First-principles data

We ran r²SCAN on a neutral vacant O site in BiCsO2 [C2/c] and found that its change in total cell magnetization due to one vacancy is 0.00 Bohr magnetons.